| Compound | Case | Functional | Remark | Isotropic ¹⁷O hyperfine coupling [MHz] | Principal ¹⁷O hyperfine value (smallest in size) [MHz] | Principal ¹⁷O hyperfine value (middle in size) [MHz] | Principal ¹⁷O hyperfine value (largest in size) [MHz] |
|---|---|---|---|---|---|---|---|
| amorphous indium gallium zinc oxide with an atomic ratio of In:Ga:Zn = 1:3:2 | O atom (neighbours Ga at 1.86 Å (which has 5 O), Ga at 1.89 Å (4 O), Zn at 2.02 Å (4 O); 2.46 Å from the defect) at interstitial H (charge 0; as H on metal; nearest metals Zn at 1.8 Å, Ga at 2.4 Å, Ga at 2.6 Å, Ga at 3.1 Å and Ga at 3.3 Å) | r²SCAN | a learned potential made the glass; this form is never the stable one in HSE06 | -30.2 | -20.6 | -20.6 | -49.4 |
| a-InGaZnO4 obtained at a quenching rate of 3 K ps⁻¹ | O atom (neighbours Ga at 1.87 Å (which has 4 O), Zn at 1.97 Å (4 O), In at 2.07 Å (4 O); 3.95 Å from the defect) at an O vacancy holding two H (charge +1; as H2; the missing O was bonded to 1 In, 1 Ga and 1 Zn; nearest metals In at 2.1 Å, Zn at 2.4 Å, Zn at 2.9 Å, Ga at 3.0 Å and Ga at 3.2 Å) | r²SCAN | not checked against measurements; a learned potential made the glass; it may ionize in a larger cell; this form is never the stable one in HSE06 | -58.4 | -46.9 | -47.1 | -81.3 |
| amorphous gallium zinc oxide with an atomic Ga:Zn ratio of 2:1 | O atom (neighbours Ga at 1.82 Å (which has 3 O), Zn at 1.96 Å (4 O), Zn at 2.15 Å (4 O), Zn at 2.26 Å (4 O); 2.37 Å from the defect) at an O vacancy (charge +1; the missing O was bonded to 2 Ga and 1 Zn; nearest metals Ga at 1.7 Å, Ga at 1.8 Å, Zn at 2.2 Å, Zn at 3.0 Å and Ga at 3.0 Å) | LAK on r2SCAN geometries | not checked against measurements; a learned potential made the glass; this form is never the stable one in HSE06 | -39.1 | -28.7 | -28.9 | -59.6 |
| amorphous indium gallium zinc oxide with an atomic ratio of In:Ga:Zn = 3:2:1 | O atom (neighbours Ga at 1.85 Å (which has 3 O), Zn at 1.92 Å (4 O), In at 2.13 Å (5 O); 3.26 Å from the defect) at an O vacancy holding two H (charge +1; as H2; the missing O was bonded to 2 In, 1 Ga and 1 Zn; nearest metals Ga at 2.0 Å, Zn at 2.6 Å, In at 2.8 Å, In at 3.1 Å and In at 3.6 Å) | LAK on r2SCAN geometries | not checked against measurements; a learned potential made the glass; it may ionize in a larger cell; this form is never the stable one in HSE06 | -97.0 | -86.0 | -86.0 | -117 |
| amorphous indium gallium zinc oxide with an atomic ratio of In:Ga:Zn = 1:4:1 | O atom (neighbours Ga at 1.84 Å (which has 4 O), Ga at 1.86 Å (4 O), Zn at 2.08 Å (5 O); 2.91 Å from the defect) at an O vacancy (charge +1; the missing O was bonded to 3 Ga and 1 Zn; nearest metals Ga at 1.7 Å, Ga at 2.0 Å, Ga at 2.4 Å, Zn at 2.6 Å and Ga at 3.6 Å) | r²SCAN | not checked against measurements; a learned potential made the glass; this form is never the stable one in HSE06 | -28.3 | -17.8 | -18.0 | -49.0 |
| amorphous indium zinc oxide with an atomic In:Zn ratio of 1:1 | O atom (neighbours Zn at 2.06 Å (which has 4 O), Zn at 2.15 Å (5 O), In at 2.18 Å (6 O), In at 2.28 Å (5 O); 2.84 Å from the defect) at an O vacancy (charge +1; the missing O was bonded to 2 In and 1 Zn; nearest metals In at 1.9 Å, In at 2.0 Å, Zn at 2.1 Å, Zn at 3.4 Å and Zn at 3.4 Å) | LAK on r2SCAN geometries | not checked against measurements; a learned potential made the glass; it may ionize in a larger cell; this form is never the stable one in HSE06 | -77.0 | -64.0 | -65.0 | -101 |
| amorphous Ga2O3 | O atom (neighbours Ga at 1.83 Å (which has 4 O), Ga at 1.87 Å (5 O), Ga at 2.21 Å (5 O); 2.31 Å from the defect) at interstitial H (charge 0; as unbonded H; nearest metals Ga at 2.4 Å, Ga at 2.4 Å, Ga at 2.5 Å, Ga at 2.7 Å and Ga at 3.0 Å) | LAK on r2SCAN geometries | a learned potential made the glass; this form is never the stable one in HSE06 | -36.0 | -23.7 | -24.3 | -60.0 |
| amorphous gallium zinc oxide with an atomic Ga:Zn ratio of 1:1 | O atom (neighbours Ga at 1.90 Å (which has 3 O), Zn at 1.93 Å (3 O), Zn at 2.03 Å (4 O), Zn at 2.22 Å (6 O); 2.54 Å from the defect) at an O vacancy (charge +1; the missing O was bonded to 2 Ga and 2 Zn; nearest metals Ga at 1.8 Å, Ga at 1.8 Å, Zn at 2.3 Å, Zn at 2.4 Å and Zn at 3.5 Å) | HSE06 on r2SCAN geometries | not checked against measurements; a learned potential made the glass; this form is never the stable one in HSE06 | -81.0 | -64.0 | -64.0 | -113 |
| amorphous indium gallium zinc oxide with an atomic ratio of In:Ga:Zn = 5:1:6 | O atom (neighbours Zn at 1.88 Å (which has 4 O), Zn at 1.94 Å (4 O), Zn at 2.00 Å (4 O), In at 2.20 Å (6 O); 2.39 Å from the defect) at interstitial H (charge 0; as H on metal; nearest metals Zn at 1.7 Å, In at 2.3 Å, In at 2.5 Å, In at 3.1 Å and Zn at 3.2 Å) | LAK on r2SCAN geometries | a learned potential made the glass; the structure isn't a minimum in HSE06; this form is never the stable one in HSE06 | -32.5 | -15.0 | -15.3 | -67.2 |
| amorphous indium zinc oxide with an atomic In:Zn ratio of 1:3 | O atom (neighbours Zn at 1.93 Å (which has 4 O), Zn at 1.95 Å (3 O), Zn at 1.95 Å (3 O), In at 2.22 Å (5 O); 2.48 Å from the defect) at an O vacancy (charge +1; the missing O was bonded to 1 In and 3 Zn; nearest metals Zn at 2.0 Å, Zn at 2.2 Å, In at 2.4 Å, Zn at 2.8 Å and Zn at 3.4 Å) | LAK on r2SCAN geometries | not checked against measurements; a learned potential made the glass; it may ionize in a larger cell; this form is never the stable one in HSE06 | -80.0 | -70.0 | -70.0 | -102 |
| amorphous gallium zinc oxide with an atomic Ga:Zn ratio of 1:5 | O atom (neighbours Ga at 1.87 Å (which has 4 O), Zn at 1.93 Å (3 O), Zn at 2.00 Å (3 O), Zn at 2.11 Å (4 O); 2.87 Å from the defect) at an O vacancy (charge +1; the missing O was bonded to 4 Zn; nearest metals Zn at 1.8 Å, Zn at 2.1 Å, Zn at 2.3 Å, Zn at 2.5 Å and Zn at 3.4 Å) | LAK on r2SCAN geometries | not checked against measurements; a learned potential made the glass; this form is never the stable one in HSE06 | -76.0 | -66.0 | -66.0 | -96.0 |
| amorphous indium gallium oxide with an atomic In:Ga ratio of 1:1 | O atom (neighbours Ga at 1.89 Å (which has 3 O), Ga at 1.93 Å (5 O), Ga at 1.94 Å (4 O); 3.05 Å from the defect) at an O vacancy (charge +1; the missing O was bonded to 3 Ga; nearest metals Ga at 1.8 Å, Ga at 2.5 Å, Ga at 2.7 Å, In at 3.0 Å and Ga at 3.3 Å) | LAK on r2SCAN geometries | not checked against measurements; a learned potential made the glass; it may ionize in a larger cell; this form is never the stable one in HSE06 | -73.6 | -66.1 | -66.3 | -88.5 |
| amorphous indium gallium zinc oxide with an atomic ratio of In:Ga:Zn = 1:2:1 | O atom (neighbours Ga at 1.85 Å (which has 4 O), Zn at 1.93 Å (4 O), Zn at 1.98 Å (5 O); 2.59 Å from the defect) at interstitial H (charge 0; as H on metal; nearest metals Zn at 1.7 Å, Ga at 2.3 Å, Ga at 2.6 Å, Ga at 2.9 Å and Ga at 3.0 Å) | HSE06 on r2SCAN geometries | a learned potential made the glass; this form is never the stable one in HSE06 | -15.3 | -0.3 | -0.5 | -44.9 |
| amorphous gallium zinc oxide with an atomic Ga:Zn ratio of 5:1 | O atom (neighbours Ga at 1.87 Å (which has 3 O), Ga at 1.88 Å (4 O), Ga at 2.09 Å (5 O); 2.49 Å from the defect) at an O vacancy (charge +1; the missing O was bonded to 3 Ga and 1 Zn; nearest metals Ga at 1.7 Å, Ga at 2.1 Å, Ga at 2.1 Å, Zn at 2.7 Å and Ga at 3.5 Å) | LAK on r2SCAN geometries | not checked against measurements; a learned potential made the glass; this form is never the stable one in HSE06 | -58.2 | -47.9 | -48.2 | -78.4 |
| amorphous indium zinc oxide with an atomic In:Zn ratio of 1:2 | O atom (neighbours Zn at 1.97 Å (which has 4 O), Zn at 2.02 Å (4 O), In at 2.17 Å (4 O), In at 2.34 Å (6 O); 2.89 Å from the defect) at an O vacancy (charge +1; the missing O was bonded to 2 In and 2 Zn; nearest metals In at 2.0 Å, Zn at 2.3 Å, Zn at 2.5 Å, In at 2.7 Å and Zn at 3.2 Å) | HSE06 on r2SCAN geometries | not checked against measurements; a learned potential made the glass; it may ionize in a larger cell; this form is never the stable one in HSE06 | -69.6 | -57.2 | -57.5 | -94.1 |
| amorphous indium gallium zinc oxide with an atomic ratio of In:Ga:Zn = 4:1:1 | O atom (neighbours In at 2.10 Å (which has 4 O), Zn at 2.13 Å (5 O), In at 2.27 Å (6 O), In at 2.29 Å (4 O); 3.31 Å from the defect) at an O vacancy holding one H (charge 0; as H on metal; the missing O was bonded to 2 In, 1 Ga and 1 Zn; nearest metals Zn at 1.9 Å, In at 1.9 Å, Zn at 2.7 Å, In at 2.7 Å and In at 3.5 Å) | r²SCAN | not checked against measurements; a learned potential made the glass; it may ionize in a larger cell; this form is never the stable one in HSE06 | -63.8 | -54.4 | -54.6 | -82.4 |
| amorphous indium gallium zinc oxide with an atomic ratio of In:Ga:Zn = 3:1:1 | O atom (neighbours In at 2.06 Å (which has 5 O), In at 2.11 Å (4 O), In at 2.13 Å (5 O); 3.67 Å from the defect) at an O vacancy (charge +1; the missing O was bonded to 3 In; nearest metals In at 1.9 Å, In at 2.1 Å, In at 2.7 Å, Zn at 3.2 Å and In at 3.6 Å) | HSE06 on r2SCAN geometries | not checked against measurements; a learned potential made the glass; this form is never the stable one in HSE06 | -20.5 | -11.6 | -11.9 | -38.0 |
| amorphous indium gallium zinc oxide with an atomic ratio of In:Ga:Zn = 2:3:1 | O atom (neighbours Ga at 1.86 Å (which has 4 O), Ga at 1.91 Å (3 O), In at 2.09 Å (6 O); 3.94 Å from the defect) at an O vacancy holding one H (charge 0; as H on metal; the missing O was bonded to 1 In, 1 Ga and 1 Zn; nearest metals In at 1.9 Å, Zn at 2.1 Å, Ga at 2.3 Å, In at 3.3 Å and In at 3.4 Å) | HSE06 on r2SCAN geometries | not checked against measurements; a learned potential made the glass; it may ionize in a larger cell; this form is never the stable one in HSE06 | -59.0 | -49.9 | -50.3 | -76.7 |
| amorphous indium gallium zinc oxide with an atomic ratio of In:Ga:Zn = 1:3:6 | O atom (neighbours Ga at 1.83 Å (which has 4 O), Zn at 1.97 Å (4 O), Zn at 2.10 Å (4 O), Zn at 2.25 Å (5 O); 2.92 Å from the defect) at an O vacancy (charge +1; the missing O was bonded to 1 Ga and 3 Zn; nearest metals Zn at 1.7 Å, Zn at 1.7 Å, Zn at 2.5 Å, Ga at 2.8 Å and Zn at 3.1 Å) | LAK on r2SCAN geometries | not checked against measurements; a learned potential made the glass; this form is never the stable one in HSE06 | -52.8 | -46.0 | -46.2 | -66.3 |
| amorphous In-Zn oxide (In:Zn = 2:1) | O atom (neighbours Zn at 2.10 Å (which has 4 O), In at 2.10 Å (5 O), In at 2.15 Å (5 O); 3.13 Å from the defect) at an O vacancy (charge +1; the missing O was bonded to 4 In; nearest metals In at 1.7 Å, In at 2.4 Å, In at 2.5 Å, In at 2.8 Å and Zn at 3.6 Å) | r²SCAN | not checked against measurements; a learned potential made the glass; it may ionize in a larger cell; this form is never the stable one in HSE06 | -55.6 | -42.9 | -44.0 | -79.7 |
| amorphous In-Ga-Zn oxide (In:Ga:Zn = 1:1:2) | O atom (neighbours Ga at 1.85 Å (which has 4 O), Zn at 1.89 Å (4 O), In at 2.10 Å (4 O); 3.13 Å from the defect) at an O vacancy (charge +1; the missing O was bonded to 1 In, 1 Ga and 1 Zn; nearest metals Ga at 1.6 Å, In at 2.0 Å, Zn at 2.4 Å, Zn at 3.2 Å and Zn at 3.3 Å) | LAK on r2SCAN geometries | not checked against measurements; a learned potential made the glass; this form is never the stable one in HSE06 | -43.3 | -34.1 | -34.3 | -61.6 |
| amorphous indium gallium oxide with an atomic In:Ga ratio of 3:1 | O atom (neighbours In at 2.12 Å (which has 5 O), In at 2.21 Å (5 O), In at 2.34 Å (5 O), In at 2.36 Å (6 O); 3.26 Å from the defect) at an O vacancy (charge +1; the missing O was bonded to 1 In and 2 Ga; nearest metals Ga at 1.7 Å, In at 2.1 Å, Ga at 2.4 Å, Ga at 2.7 Å and Ga at 3.5 Å) | LAK on r2SCAN geometries | not checked against measurements; a learned potential made the glass; this form is never the stable one in HSE06 | -45.1 | -36.0 | -36.2 | -63.1 |
| amorphous indium gallium zinc oxide with an atomic ratio of In:Ga:Zn = 2:1:1 | O atom (neighbours Ga at 1.86 Å (which has 3 O), Zn at 2.02 Å (4 O), In at 2.20 Å (6 O), Zn at 2.37 Å (6 O); 3.02 Å from the defect) at an O vacancy (charge +1; the missing O was bonded to 1 Ga and 2 Zn; nearest metals Ga at 1.8 Å, Zn at 2.0 Å, Zn at 2.8 Å, Zn at 3.0 Å and Zn at 3.3 Å) | LAK on r2SCAN geometries | not checked against measurements; a learned potential made the glass; this form is never the stable one in HSE06 | -42.7 | -31.1 | -31.4 | -65.6 |
| amorphous In-Ga-Zn oxide (In:Ga:Zn = 5:1:3) | O atom (neighbours Ga at 1.79 Å (which has 3 O), Zn at 2.01 Å (4 O), In at 2.16 Å (6 O); 3.21 Å from the defect) at an O vacancy (charge +1; the missing O was bonded to 2 In, 1 Ga and 1 Zn; nearest metals Ga at 2.1 Å, In at 2.2 Å, In at 2.5 Å, Zn at 2.5 Å and In at 3.5 Å) | LAK on r2SCAN geometries | not checked against measurements; a learned potential made the glass; the structure isn't a minimum in HSE06; it may ionize in a larger cell; this form is never the stable one in HSE06 | -31.0 | -23.3 | -23.6 | -46.2 |